Computed values

Compound; Space group; Case; Functional; Remark; Result
hexagonal germanium(IV) oxide; -; interstitial Al; r²SCAN with HSE06 band edges; a lower state may be missing; "zero-phonon energy for electron capture at a centre of charge +2 2.86 eV; lattice relaxation energy for electron capture by the +2 charge state 1.13 eV; mean energy of the phonons coupled to electron capture by a center of charge +2 46 meV; lower limit of the Huang-Rhys parameter for electron capture at q = +2 24.4; configuration-coordinate crossing-point barrier for electron capture by the +2 charge state 0.66 eV; emission linewidth at 300 K for electron capture by the +2 charge state 0.64 eV"
zinc-blende gallium(III) antimonide; -; substitutional As on the Ga site; DD-RSH-CAM; an unsure finite-size correction; zero-phonon energy for electron capture at a centre of charge +1 0.60 eV
hawleyite (cadmium monosulfide); -; substitutional As on the S site; HSE06; not checked against measurements; "zero-phonon energy for electron capture at a centre of charge 0 1.10 eV; lattice relaxation energy for electron capture by the 0 charge state 0.41 eV; mean energy of the phonons coupled to electron capture by a center of charge 0 24 meV; lower limit of the Huang-Rhys parameter for electron capture at q = 0 17.3; configuration-coordinate crossing-point barrier for electron capture by the 0 charge state 0.29 eV; luminescence peak if a centre of charge 0 captures an electron radiatively 0.69 eV"
wurtzite aluminium nitride; -; interstitial O; DD-RSH-CAM; "a lower state may be missing; this method missed its lab check on levels"; "zero-phonon energy for electron capture at a centre of charge +1 4.57 eV; lattice relaxation energy for electron capture by the +1 charge state 1.36 eV; mean energy of the phonons coupled to electron capture by a center of charge +1 86 meV; lower limit of the Huang-Rhys parameter for electron capture at q = +1 15.8; configuration-coordinate crossing-point barrier for electron capture by the +1 charge state 1.89 eV; luminescence peak if a centre of charge +1 captures an electron radiatively 3.21 eV"
tungstia; P2_1/c, monoclinic; substitutional Ga on the W site; DD-RSH-CAM; -; "no-phonon line energy for hole trapping by the defect in charge state +1 1.97 eV; Franck-Condon shift dFC for capture of a hole by a center of charge +1 1.57 eV; avg. phonon energy (h⁺ capture at q = +1) 77 meV; lower bound on the Huang–Rhys factor S for hole capture in charge state +1 20.4; classical energy barrier for hole capture by multiphonon emission at charge +1 0.03 eV"
ferroelectric orthorhombic hafnium(IV) oxide; -; substitutional As on the O site, 4a site, nearest neighbours 3 Hf + 1 O, d_avg = 2.21 Å; r²SCAN with HSE06 band edges; "a charge may not be stable; this method missed its lab check on levels"; "no-phonon line energy for hole trapping by the defect in charge state -1 3.29 eV; Franck-Condon shift dFC for capture of a hole by a center of charge -1 1.04 eV; avg. phonon energy (h⁺ capture at q = -1) 50 meV; classical energy barrier for hole capture by multiphonon emission at charge -1 1.22 eV; emission FWHM at 300 K for hole capture in charge state -1 0.62 eV"
alpha-trisilicon tetranitride; P31c, trigonal; interstitial Ta; DD-RSH-CAM; "a lower state may be missing; this method missed its lab check on levels"; "zero-phonon energy for electron capture at a centre of charge +2 3.83 eV; lattice relaxation energy for electron capture by the +2 charge state 0.58 eV; mean energy of the phonons coupled to electron capture by a center of charge +2 86 meV; lower limit of the Huang-Rhys parameter for electron capture at q = +2 6.7; configuration-coordinate crossing-point barrier for electron capture by the +2 charge state 4.58 eV; luminescence peak if a centre of charge +2 captures an electron radiatively 3.25 eV"
monoclinic diarsenic triselenide; -; substitutional Mo on the As site, occupying 4e with 3 Se neighbours at an average 2.43 Å; HSE06; a lower state may be missing; "zero-phonon energy for electron capture at a centre of charge +1 1.53 eV; lattice relaxation energy for electron capture by the +1 charge state 0.39 eV; mean energy of the phonons coupled to electron capture by a center of charge +1 22 meV; lower limit of the Huang-Rhys parameter for electron capture at q = +1 17.7; configuration-coordinate crossing-point barrier for electron capture by the +1 charge state 0.82 eV; luminescence peak if a centre of charge +1 captures an electron radiatively 1.13 eV"
tetragonal BaTiO3; P4mm; Fe on Ba's site; r²SCAN with HSE06 band edges; "the perfect host is probably unstable at 0 K; this method missed its lab check on levels"; "no-phonon line energy for hole trapping by the defect in charge state 0 2.20 eV; Franck-Condon shift dFC for capture of a hole by a center of charge 0 1.70 eV; avg. phonon energy (h⁺ capture at q = 0) 41 meV; lower bound on the Huang–Rhys factor S for hole capture in charge state 0 41.7; classical energy barrier for hole capture by multiphonon emission at charge 0 0.04 eV"
ordered Sc0.125Al0.875N; Cm, monoclinic; substitutional Ti on the Sc site, alloy with an ordered atomic arrangement; DD-RSH-CAM; this method missed its lab check on levels; "no-phonon line energy for hole trapping by the defect in charge state 0 4.16 eV; Franck-Condon shift dFC for capture of a hole by a center of charge 0 0.97 eV; avg. phonon energy (h⁺ capture at q = 0) 89 meV; lower bound on the Huang–Rhys factor S for hole capture in charge state 0 10.9; classical energy barrier for hole capture by multiphonon emission at charge 0 2.64 eV; peak emission energy Eem for hole capture at charge 0 (if radiative) 3.19 eV"
α-calcium difluoride; -; interstitial W; r²SCAN with HSE06 band edges; "a lower state may be missing; an unsure finite-size correction"; "zero-phonon energy for electron capture at a centre of charge +3 4.99 eV; lattice relaxation energy for electron capture by the +3 charge state 1.34 eV; mean energy of the phonons coupled to electron capture by a center of charge +3 55 meV; lower limit of the Huang-Rhys parameter for electron capture at q = +3 24.5; configuration-coordinate crossing-point barrier for electron capture by the +3 charge state 2.48 eV; emission linewidth at 300 K for electron capture by the +3 charge state 0.72 eV"
ordered PbZr0.5Ti0.5O3; R3m, rhombohedral; substitutional Hf on the Pb site, 3a site, CN = 9 (O), d_avg = 2.77 Å; DD-RSH-CAM; a lower state may be missing; "no-phonon line energy for hole trapping by the defect in charge state +1 3.06 eV; Franck-Condon shift dFC for capture of a hole by a center of charge +1 1.19 eV; avg. phonon energy (h⁺ capture at q = +1) 77 meV; lower bound on the Huang–Rhys factor S for hole capture in charge state +1 15.4; classical energy barrier for hole capture by multiphonon emission at charge +1 0.74 eV; peak emission energy Eem for hole capture at charge +1 (if radiative) 1.87 eV"
B-ditantalum pentoxide; -; interstitial Pd; r²SCAN with HSE06 band edges; a lower state may be missing; "zero-phonon energy for electron capture at a centre of charge +3 2.60 eV; lattice relaxation energy for electron capture by the +3 charge state 1.11 eV; mean energy of the phonons coupled to electron capture by a center of charge +3 67 meV; lower limit of the Huang-Rhys parameter for electron capture at q = +3 16.6; configuration-coordinate crossing-point barrier for electron capture by the +3 charge state 0.50 eV; emission linewidth at 300 K for electron capture by the +3 charge state 0.69 eV"
zinc-blende AlP; F-43m; B on P's site; HSE06; -; "no-phonon line energy for hole trapping by the defect in charge state -2 1.34 eV; Franck-Condon shift dFC for capture of a hole by a center of charge -2 0.36 eV; avg. phonon energy (h⁺ capture at q = -2) 45 meV; lower bound on the Huang–Rhys factor S for hole capture in charge state -2 7.8; classical energy barrier for hole capture by multiphonon emission at charge -2 0.67 eV; peak emission energy Eem for hole capture at charge -2 (if radiative) 0.98 eV"
YAl3N4; Cm; Ga on Y's site, an ordered alloy; DD-RSH-CAM; -; "zero-phonon energy for electron capture at a centre of charge +1 3.52 eV; lattice relaxation energy for electron capture by the +1 charge state 0.91 eV; mean energy of the phonons coupled to electron capture by a center of charge +1 67 meV; lower limit of the Huang-Rhys parameter for electron capture at q = +1 13.7; configuration-coordinate crossing-point barrier for electron capture by the +1 charge state 1.87 eV; luminescence peak if a centre of charge +1 captures an electron radiatively 2.61 eV"
zinc-blende Ge0.5Si0.5; -; substitutional W on the Ge site; DD-RSH-CAM; -; "no-phonon line energy for hole trapping by the defect in charge state -1 0.78 eV; Franck-Condon shift dFC for capture of a hole by a center of charge -1 0.13 eV; avg. phonon energy (h⁺ capture at q = -1) 42 meV; lower bound on the Huang–Rhys factor S for hole capture in charge state -1 3.1; classical energy barrier for hole capture by multiphonon emission at charge -1 0.82 eV; peak emission energy Eem for hole capture at charge -1 (if radiative) 0.65 eV"
ordered Hf0.5Zr0.5O2; P2_1, monoclinic; substitutional Si on the O site, ordered alloy, 2a site coordinated by 2 Zr, 1 Hf and 1 O at an average distance of 2.21 Å; r²SCAN with HSE06 band edges; -; "no-phonon line energy for hole trapping by the defect in charge state +2 3.01 eV; Franck-Condon shift dFC for capture of a hole by a center of charge +2 1.10 eV; emission FWHM at 300 K for hole capture in charge state +2 0.67 eV"
GeSi3; P-4m2; Pt on Si's site, an ordered alloy, on the 1c site with 4 Si neighbours at a mean 2.36 Å; r²SCAN with HSE06 band edges; this method missed its lab check on levels; zero-phonon energy for electron capture at a centre of charge +1 0.59 eV
CuAu-ordered GaAlAs2; P-4m2; Hf on Ga's site, an ordered alloy; HSE06; this method missed its lab check on levels; "no-phonon line energy for hole trapping by the defect in charge state 0 1.46 eV; Franck-Condon shift dFC for capture of a hole by a center of charge 0 0.10 eV; peak emission energy Eem for hole capture at charge 0 (if radiative) 1.36 eV; emission FWHM at 300 K for hole capture in charge state 0 0.17 eV"
B3 aluminium antimonide; -; substitutional Ti on the Al site; DD-RSH-CAM; this method missed its lab check on levels; "zero-phonon energy for electron capture at a centre of charge 0 0.96 eV; lattice relaxation energy for electron capture by the 0 charge state 0.10 eV; luminescence peak if a centre of charge 0 captures an electron radiatively 0.86 eV; emission linewidth at 300 K for electron capture by the 0 charge state 0.17 eV"
cubic perovskite strontium titanium trioxide; -; substitutional Cu on the Ti site; DD-RSH-CAM; this method missed its lab check on levels; "zero-phonon energy for electron capture at a centre of charge -1 2.98 eV; lattice relaxation energy for electron capture by the -1 charge state 1.30 eV; mean energy of the phonons coupled to electron capture by a center of charge -1 91 meV; lower limit of the Huang-Rhys parameter for electron capture at q = -1 14.4; configuration-coordinate crossing-point barrier for electron capture by the -1 charge state 0.54 eV; luminescence peak if a centre of charge -1 captures an electron radiatively 1.68 eV"
cubic scandium sesquioxide; Ia-3, cubic; substitutional Mo on the Sc site, 8a site, CN = 6 (O), d_avg = 2.12 Å; HSE06; -; "zero-phonon energy for electron capture at a centre of charge +2 3.18 eV; lattice relaxation energy for electron capture by the +2 charge state 0.99 eV; mean energy of the phonons coupled to electron capture by a center of charge +2 84 meV; lower limit of the Huang-Rhys parameter for electron capture at q = +2 11.9; configuration-coordinate crossing-point barrier for electron capture by the +2 charge state 1.20 eV; luminescence peak if a centre of charge +2 captures an electron radiatively 2.18 eV"
3C-gallium monophosphide; -; interstitial W; HSE06; "a lower state may be missing; this method missed its lab check on levels"; "zero-phonon energy for electron capture at a centre of charge +1 1.16 eV; lattice relaxation energy for electron capture by the +1 charge state 0.17 eV; mean energy of the phonons coupled to electron capture by a center of charge +1 28 meV; lower limit of the Huang-Rhys parameter for electron capture at q = +1 6.0; configuration-coordinate crossing-point barrier for electron capture by the +1 charge state 1.46 eV; luminescence peak if a centre of charge +1 captures an electron radiatively 1.00 eV"
β-carborundum; -; substitutional Y on the Si site; r²SCAN with HSE06 band edges; this method missed its lab check on levels; "no-phonon line energy for hole trapping by the defect in charge state -1 1.14 eV; Franck-Condon shift dFC for capture of a hole by a center of charge -1 0.37 eV; avg. phonon energy (h⁺ capture at q = -1) 39 meV; lower bound on the Huang–Rhys factor S for hole capture in charge state -1 9.4; classical energy barrier for hole capture by multiphonon emission at charge -1 0.40 eV; emission FWHM at 300 K for hole capture in charge state -1 0.35 eV"
InAl7N8; Cm; K on In's site, an ordered alloy; DD-RSH-CAM; -; "zero-phonon energy for electron capture at a centre of charge 0 2.80 eV; lattice relaxation energy for electron capture by the 0 charge state 0.86 eV; mean energy of the phonons coupled to electron capture by a center of charge 0 68 meV; lower limit of the Huang-Rhys parameter for electron capture at q = 0 12.6; configuration-coordinate crossing-point barrier for electron capture by the 0 charge state 1.11 eV; luminescence peak if a centre of charge 0 captures an electron radiatively 1.95 eV"
sinoite (disilicon dinitride oxide); -; interstitial B; DD-RSH-CAM; "a lower state may be missing; this method missed its lab check on levels"; "no-phonon line energy for hole trapping by the defect in charge state -1 4.28 eV; Franck-Condon shift dFC for capture of a hole by a center of charge -1 0.92 eV; avg. phonon energy (h⁺ capture at q = -1) 107 meV; classical energy barrier for hole capture by multiphonon emission at charge -1 3.08 eV; peak emission energy Eem for hole capture at charge -1 (if radiative) 3.37 eV; emission FWHM at 300 K for hole capture in charge state -1 0.75 eV"
ferroelectric lithium metaniobate; R3c, rhombohedral; substitutional Ta on the Li site; HSE06; -; "no-phonon line energy for hole trapping by the defect in charge state +3 4.13 eV; Franck-Condon shift dFC for capture of a hole by a center of charge +3 0.62 eV; avg. phonon energy (h⁺ capture at q = +3) 92 meV; lower bound on the Huang–Rhys factor S for hole capture in charge state +3 6.8; classical energy barrier for hole capture by multiphonon emission at charge +3 4.96 eV; peak emission energy Eem for hole capture at charge +3 (if radiative) 3.51 eV"
rutile titanium(IV) oxide; -; substitutional Cr on the Ti site; r²SCAN with HSE06 band edges; this method missed its lab check on levels; "zero-phonon energy for electron capture at a centre of charge 0 2.01 eV; lattice relaxation energy for electron capture by the 0 charge state 0.74 eV; mean energy of the phonons coupled to electron capture by a center of charge 0 79 meV; lower limit of the Huang-Rhys parameter for electron capture at q = 0 9.3; configuration-coordinate crossing-point barrier for electron capture by the 0 charge state 0.54 eV; emission linewidth at 300 K for electron capture by the 0 charge state 0.60 eV"
t-zirconium(IV) oxide; -; substitutional Ag on the Zr site; HSE06; -; "zero-phonon energy for electron capture at a centre of charge -2 3.33 eV; lattice relaxation energy for electron capture by the -2 charge state 1.25 eV; mean energy of the phonons coupled to electron capture by a center of charge -2 55 meV; lower limit of the Huang-Rhys parameter for electron capture at q = -2 22.7; configuration-coordinate crossing-point barrier for electron capture by the -2 charge state 0.86 eV; luminescence peak if a centre of charge -2 captures an electron radiatively 2.08 eV"
α-aluminum(III) oxide; R-3c, rhombohedral; interstitial F; r²SCAN with HSE06 band edges; a lower state may be missing; "zero-phonon energy for electron capture at a centre of charge 0 5.91 eV; lattice relaxation energy for electron capture by the 0 charge state 2.77 eV; mean energy of the phonons coupled to electron capture by a center of charge 0 75 meV; lower limit of the Huang-Rhys parameter for electron capture at q = 0 37.1; configuration-coordinate crossing-point barrier for electron capture by the 0 charge state 0.89 eV; emission linewidth at 300 K for electron capture by the 0 charge state 1.13 eV"
Cu2O; Pn-3m; interstitial Ti; HSE06; "a lower state may be missing; this method missed its lab check on levels"; "zero-phonon energy for electron capture at a centre of charge +3 1.33 eV; lattice relaxation energy for electron capture by the +3 charge state 0.69 eV; mean energy of the phonons coupled to electron capture by a center of charge +3 17 meV; lower limit of the Huang-Rhys parameter for electron capture at q = +3 41.2; configuration-coordinate crossing-point barrier for electron capture by the +3 charge state 0.15 eV; luminescence peak if a centre of charge +3 captures an electron radiatively 0.65 eV"
periclase (magnesium monoxide); -; substitutional N on the O site; r²SCAN with HSE06 band edges; this method missed its lab check on levels; "zero-phonon energy for electron capture at a centre of charge 0 3.91 eV; lattice relaxation energy for electron capture by the 0 charge state 1.15 eV; mean energy of the phonons coupled to electron capture by a center of charge 0 72 meV; lower limit of the Huang-Rhys parameter for electron capture at q = 0 16.1; configuration-coordinate crossing-point barrier for electron capture by the 0 charge state 1.65 eV; emission linewidth at 300 K for electron capture by the 0 charge state 0.72 eV"